| Crystal | Symmetry | System | Method | Remark | Result |
|---|---|---|---|---|---|
| GaP (gallium monophosphide) | #216 | S_P at the (111) intrinsic stacking fault, charge state +1 | r2SCAN (VASP) | - | QTAIM charge of S in the site adjacent to the fault plane -0.9 e; d<sub>min</sub>(S–Ga) at the site closest to the fault plane 2.458 Å; S off-site displacement (site nearest the fault plane) 0.00 Å; net atomic charge of S from Bader analysis, far from the fault -0.9 e; shortest nearest-neighbour distance d(S–Ga) at a site remote from the fault 2.457 Å; off-site shift Δr(S) at a site remote from the fault 0.00 Å |
| Mg:ZrO<sub>2</sub> in the antipolar Pbca phase, 3.12 cation% Mg, with compensating V_O on 1.56% of O sites | - | lattice-matched to the polar phase's (001) plane under +1% biaxial strain, own minimum-energy orientation, cation disorder from a single Zr<sub>31</sub>MgO<sub>63</sub> SQS | r2SCAN | not checked against measurements | ΔE relative to the polar Pca2_1 film -9.3 meV per formula unit |
| aqueous cleavage of the Si-H bond of Si(SiH3)(NH2)(OH)-H (a cluster model of silicon with nitrogen) by F⁻ | - | explicit solvation by 3 further H2O, 1 mol dm⁻³ etchant, by an associative mechanism | ωB97M-V/SMD//B3LYP-D4 | this method missed its lab check | Gibbs free energy change for forming the third intermediate (adduct) from the isolated reactants at 25 °C 18.7 kJ/mol; G<sub>rel</sub> of the 4th TS (Si–H bond-breaking step, 25 °C, separated reactants as reference) 64.6 kJ/mol; Gibbs energy of the fourth intermediate relative to the separated reactants (with the bond broken and a new group on the center, 25 °C) 30.7 kJ/mol; G<sub>rel</sub> (TS5, H transfer, 25 °C, zero at separated reactants) 34.4 kJ/mol; Gibbs free energy of the product complex relative to the separated reactants at 25 °C -64.0 kJ/mol |
| HF<sub>2</sub>⁻-mediated Si–O bond breaking with NH<sub>4</sub>⁺ participation in the SiO<sub>2</sub> model compound Si(OH)F<sub>2</sub>-OSi(OH)<sub>3</sub> in water | - | 3 further explicit waters, etchant at 1 mol/L, its parts already together, a second alternative to the lowest path found, associative path | PBE0-D3(BJ)/SMD//B3LYP-D4 | this method missed its lab check | Gibbs free energy barrier at 25 °C (largest rise from the reactants or any preceding minimum) 34.1 kJ/mol |
| the reaction WOI2* → WOI* + I* on Si-terminated tetragonal WSi2(112) | - | - | harmonic transition-state theory on rev-vdW-DF2 | this method missed its lab check on barriers; the surface itself rearranges; no saddle, as the path falls straight to the products | log10(k<sub>1</sub>/s⁻¹), forward step, T = 200 °C 13.0; log10(k<sub>1</sub>/s⁻¹), forward step, T = 300 °C 13.1; log10(k<sub>1</sub>/s⁻¹), forward step, T = 400 °C 13.1 |
| Ga<sub>2</sub>O<sub>3</sub> in the amorphous phase | - | Ga atom (neighbours O at 1.92, 1.97, 1.97, 1.99 and 2.05 Å; H at 1.72 Å; nearest metal Ga at 2.69 Å; 1.72 Å from the defect) at interstitial H (charge -1; as H on metal; nearest metals Ga at 1.7 Å, Ga at 1.8 Å, Ga at 2.6 Å, Ga at 3.2 Å and Ga at 3.4 Å) | LAK ΔSCF on r2SCAN geometries | not checked against measurements; a learned potential made the glass; usually not the lowest form at this charge; without the cell's charged background, about 0.2 eV higher per unit of positive charge | core-electron binding energy shift ΔCEBE of Ga 2p from the Ga mean in the defect-free film -0.86 eV |
| β-trisilicon tetranitride | #176 | Ta interstitial, dopant-favourable growth limit, μ_Ta − μ_Ta(elemental) = -0.8 eV | r2SCAN with HSE06 band edges | a lower state may be missing; not checked against measurements | formation energy in the +2 charge state with the Fermi level at the valence band maximum 0.89 eV; formation energy in the +1 charge state with the Fermi level at the valence band maximum 4.02 eV; formation energy in the 0 charge state with the Fermi level at the valence band maximum 7.72 eV; formation energy in the -1 charge state with the Fermi level at the valence band maximum 12.91 eV; formation energy with the Fermi level at midgap 6.66 eV |
| complexation reaction [In(H<sub>2</sub>O)<sub>6</sub>]³⁺ + C<sub>4</sub>H<sub>5</sub>NO<sub>4</sub>²⁻ = [In(C<sub>4</sub>H<sub>5</sub>NO<sub>4</sub>)(H<sub>2</sub>O)<sub>4</sub>]⁺ + 2 H<sub>2</sub>O in water | - | ligand, in any protonation state: iminodiacetate | ωB97M-V/SMD//B3LYP-D4 with 12 explicit outer waters plus a DLPNO-CCSD(T) correction found without them | the same calculation in ωB97M-V/SMD missed its lab check; the method's mean absolute error on like measurements is 2.3 log units; a structure keeps a stray imaginary mode | common logarithm of the equilibrium binding constant at 25 °C 19.5 |
| amorphous SiO<sub>2</sub> with a surface OH density of 4.1 nm⁻² | - | Si atom (in C2H8NOSi; bonded to H, O and N, and to O of the surface) of the adsorbed product of the step O-SiH(NMe2)2* + H2O → O-SiH(NMe2)(OH)* + HNMe2 (earlier: SiH(NMe2)3 binds at O-H and loses NMe2 as HNMe2), θ = 0.69 nm⁻² | PBEsol ΔSCF on r2SCAN+rVV10 geometries | not checked against measurements; one small patch, and a learned potential made the glass; the surface is metastable, as it has a lower form; the product may have lower forms | core-level Si 2p3/2 binding-energy shift (relative to Si bonded to H and 3 N in gaseous SiH(NMe2)3) 1.27 eV |
| gaseous NiCp(allyl) | - | name: (allyl)(cyclopentadienyl)nickel | ωB97M-V//ωB97X-D3(BJ) | - | Ni 3d contribution to the orbital from which the electron is removed in vertical ionisation 61 %; C 2p contribution to the orbital from which the electron is removed in vertical ionisation 35 %; √⟨r²⟩ of the orbital emptied upon vertical ionization 1.5 Å |
| Ni<sub>2</sub>Si (dinickel silicide) | #62 | Si lattice sites left vacant at random, 6.2 defects per 100 lattice sites, i.e. 19% of the Si sublattice | PBEsol | - | d<sub>min</sub>(Si–Si) 2.92 Å; smallest separation between any silicon atom and its nearest nickel neighbour 2.22 Å; d<sub>min</sub>(Ni–Ni) 2.32 Å |
| the gas-phase dissociative ionization e⁻ + GaMe2(OSiH3) → GaMe(OSiH3) + CH3⁺ + 2 e⁻ | - | - | CCSD(T)//ωB97X-D3(BJ) | not checked against measurements | thermochemical reaction threshold ΔE(0 K) 13.04 eV |
| SiH<sub>2</sub>N(CH<sub>3</sub>)<sub>2</sub> adsorbate on the Ni/Si-terminated NiSi(111) facet | - | - | optB88-vdW//rev-vdW-DF2 | the same calculation in rev-vdW-DF2 missed its lab check | formation energy ΔE<sub>f</sub> with respect to gaseous CH<sub>4</sub>, NH<sub>3</sub>, SiH<sub>4</sub> and H<sub>2</sub> -0.12 eV |
| Al<sub>2</sub>O<sub>3</sub> glass | - | reaction Al-O + HF → Al-F + H-O of one molecule with one Al-O bond, local geometry of one bond selected for a low transition state: length 1.85 Å, Al–O–Al angles involving it 92° and 145°, 5 O nearest neighbours at the attacked Al, 3 Al at the leaving O | PBE0-D3(BJ) on r2SCAN+rVV10 geometries | the same calculation in r2SCAN+rVV10 missed its lab check on reaction energies; a learned potential made the glass; the search is unsure in glasses with a metal; the attacked bond doesn't fully break | net reaction energy E<sub>rxn</sub> (reference: molecule in vacuum and empty glass matrix, negative values favorable) -0.53 eV |
| InGaZnO<sub>4</sub> in the amorphous phase | - | O atom (bonded to 1 In, 1 Ga and 1 Zn; 3.03 Å from the defect) at an O vacancy holding one H (charge -1; as H on metal; the missing O was bonded to 2 In, 1 Ga and 1 Zn; nearest metals In at 2.1 Å, Ga at 2.1 Å, Zn at 2.2 Å, In at 2.3 Å and Zn at 3.3 Å) | HSE06 on r2SCAN geometries | such values missed their lab check; a learned potential made the glass; it may ionize in a larger cell; metals trap two of the electrons, and in HSE06 such forms are almost never as stable as charge +1 | ¹⁷O NMR quadrupolar coupling parameter C_Q 4.72 MHz |
| bare TiN(100) | - | reaction [C4H10N]* + MoCl5 → Cl* + [C4H10N]MoCl4 at a full inhibitor layer of butylamine (bound by BuNH2 → C4H10N* + ½ H2; 5.6 per nm²), 1.78 nm² cell | r2SCAN+rVV10 | not checked against measurements; from a constrained structure, not a true saddle; the top may be a constrained point on the way into the layer | transition-state energy relative to the separated reactants -1.21 eV |
| ZnO (zinc monoxide) | - | Rh-for-Zn substitution, spin magnetic moments of 2 and 3 μB in charge states +1 and 0, respectively | HSE06 | - | mass-weighted lattice relaxation ΔQ between the +1 and 0 charge states 6.69 amu^½ Å; peak atomic displacement for the +1/0 charge-state pair 0.83 Å |
| CuInP<sub>2</sub>S<sub>6</sub> single layer adopting the CuInP<sub>2</sub>S<sub>6</sub>-type lattice | - | at +1% biaxial strain, in a form with the mobile ion in the middle plane, moved towards the phosphorus, on the polar form's lattice | PBEsol | not checked against measurements | E − E<sub>polar</sub> 249.33 meV per 10-atom cell |
| H_i near the SiO<sub>2</sub>/Si(001) interface in model 2 | - | Δz = 0.1 Å into Si from interface 2, 2 Si bonded in the +1 state, 1 Si in the -1 state | HISS | one site in one model; includes a wider rearrangement of the stack; the same calculation in HSE06 missed its lab check | defect level (+1/0) above E<sub>V</sub> of silicon 1.09 eV |
| N vacancy with added O near the interface of Al2O3 on GaN(0001) | - | 1.5 Å inside GaN from interface 1, Al<sub>2</sub>O<sub>3</sub>/GaN on the (0001) Ga face | HSE06 | one site in one model | total spin magnetic moment (q = +1) 0.00 Bohr magnetons; shortest interatomic distance from the O atom to a bonded neighbour, Ga, charge state +1 1.982 Å; IAO-based partial atomic charge on O at total charge +1 -0.70 e |
| gaseous AlCl3(thf) | - | name: trichloro(tetrahydrofuran)aluminium | ωB97M-V//ωB97X-D3(BJ) | not checked against measurements; the ion is at best metastable; a dipole-bound anion wouldn't show in this basis | adiabatic electron affinity for forming the anion as weakly bound fragments -0.04 eV |
| C | Fd-3m | Si on C's site next to a vacancy of C, in its lowest form at each charge | HSE06 | - | (2-/1-) thermodynamic transition level above the valence band edge 2.29 eV; pressure coefficient of the (-1/-2) charge transition level with respect to the valence band edge 1 meV/GPa; pressure coefficient of the depth of the (-1/-2) charge transition level below the conduction band edge 5 meV/GPa |
| in-plane C diffusion in the Σ5 (310)/[001] symmetric tilt GB of BCC Mo | - | - | r2SCAN | this method missed its lab check | E<sub>seg</sub> relative to the most stable bulk Mo site (negative = bound) -2.31 eV |
| a free-standing (101) film of 8 cation layers cut from non-polar orthorhombic (Pbcn) Hf0.5Zr0.5O2 | - | indexed on a 4.9 × 5.7 × 5.2 Å cell, Hf and Zr in alternate planes, bare | one-shot HSE06 on r2SCAN+rVV10 orbitals and geometries | not checked against measurements; it may have no barrier to the lower form; only metastable | surface formation energy (mean of both faces) 1.5 J/m²; E − E(bulk monoclinic P21/c) 575.7 meV per cation |
| GaAs (gallium monoarsenide) | #216 | under uniaxial compression along [100], all other stress components relaxed | r2SCAN | - | lateral strain ε<sub>lat</sub> normal to the plane containing the load axis and [010] at 0.8% longitudinal compressive strain 0.2 %; lateral strain ε<sub>lat</sub> normal to the plane containing the load axis and [010] at 2% longitudinal compressive strain 0.6 %; lateral strain ε<sub>lat</sub> normal to the plane containing the load axis and [010] at 4% longitudinal compressive strain 1.3 %; lateral strain ε<sub>lat</sub> normal to the plane containing the load axis and [010] at 6% longitudinal compressive strain 2.0 %; lateral strain ε<sub>lat</sub> normal to the plane containing the load axis and [010] at 8% longitudinal compressive strain 2.8 %; lateral strain ε<sub>lat</sub> normal to the plane containing the load axis and [010] at 10% longitudinal compressive strain 3.6 % |
| reaction Mo((CH3)3CN)(N(CH3)2)* → Mo(N(CH3)2)* + (CH3)3CN* on Si-terminated tetragonal MoSi2(112) | - | - | rev-vdW-DF2 | this method puts whole depositions too far uphill | reaction energy with each species adsorbed separately 0.08 eV |
| P/Rh(211) adlayer system with atomic P | - | lateral cell area: 1.07 nm² | rev-vdW-DF2 | the surface itself rearranges | work function for an areal density of 16.9 adsorbates per nm² 4.96 eV; mean net charge per adsorbate from Bader analysis, coverage 16.9 per nm² 0.08 e |
| Ir (iridium) | #225 | suspended (110)-oriented film, 1.09 nm in thickness,, thickness: 8 atomic layers, top-side adsorbate: ordered H at 9.5 atoms/nm², temperature: 300 K, transport direction: [001] | PBEsol on rescaled r2SCAN geometries | not checked against measurements; for the clean film: a lower magnetic state may have been missed; for the clean film: functionals differ widely on its moments | ballistic conductance relative to the clean film along the same crystal direction 0.756 |
| one Br atom on free-standing graphene with a six-atom hole (one ring) whose 6 rim atoms are replaced by O | - | - | HSE06-D3(BJ) on r2SCAN+rVV10 geometries | r2SCAN+rVV10 missed the one such barrier measured; the atom probably desorbs more easily than it passes; partly strain, at r2SCAN+rVV10's lattice constant | permeation barrier across the sheet relative to the landing site 1.19 eV |
| regular O atom near the a-HfO<sub>2</sub>/a-In<sub>3</sub>GaZn<sub>2</sub>O<sub>8</sub> interface | - | 6.4 Å into the amorphous In3GaZn2O8 from interface 1, total charge +1, reaction: O-H → H on another O, sought towards the channel's middle | r2SCAN | one path at one site in one model; may include a change elsewhere in the stack; only H's modes are counted; not checked against measurements | zero-point energy of the transition state minus that of the reactant state, with hydrogen -0.141 eV; zero-point energy contribution to the forward reaction barrier for deuterium -0.100 eV; ZPE correction to the reverse activation energy (H) -0.124 eV; ZPVE correction to the reverse reaction barrier with D -0.088 eV; reaction ZPE change, products minus reactants, with ¹H -0.016 eV; ZPE correction to the reaction energy (D) -0.012 eV |
| isolated neutral Ar–Br atom pair | - | lowest state identified, atoms colliding head-on, vs. initial relative kinetic energy | scalar-relativistic PBE0 | not checked against measurements | internuclear separation at closest approach for E = 1 eV 2.306 Å; internuclear separation at closest approach for E = 3 eV 2.021 Å; internuclear separation at closest approach for E = 10 eV 1.682 Å; internuclear separation at closest approach for E = 30 eV 1.359 Å; internuclear separation at closest approach for E = 100 eV 1.054 Å; internuclear separation at closest approach for E = 300 eV 0.779 Å |
| an extra Ta atom in amorphous TaB2 | - | relaxed from the largest voids, mean over sites | RPBE on r2SCAN geometries | not checked against measurements; a learned potential made the glass | formation energy in the Ta-rich limit (bulk Ta reference) -0.05 eV |